First-principles data

1. NH₃-promoted Si–N hydrolysis of the silicon nitride model cluster Si(NH₂)(OH)₂-NHSiH₃ in water, 1 M etchant, 3 more waters treated explicitly, associative channel: PBE0-D3(BJ)/SMD//B3LYP-D4 (remark: this method missed its lab check) ΔG(isolated reactants → H-transfer TS4) at 25 °C 31.5 kJ mol⁻¹, ΔG(separated reactants → adduct Int4) at 25 °C 19.2 kJ mol⁻¹, Gibbs free energy of the product complex relative to the separated reactants at 25 °C -13.8 kJ mol⁻¹
2. the aqueous cleavage of the Si-Si bond of SiF3-Si(OH)3 (a cluster model of silicon) by HF2⁻, 3 further explicit waters, etchant at 1 mol/L, associative path: ωB97M-V/SMD//B3LYP-D4 (remark: this method missed its lab check) relative Gibbs energy of TS4 (2 H transfers, 25 °C, separated reactants taken as zero) 24.6 kJ mol⁻¹, Gibbs free energy of the product complex relative to the separated reactants at 25 °C -190.8 kJ mol⁻¹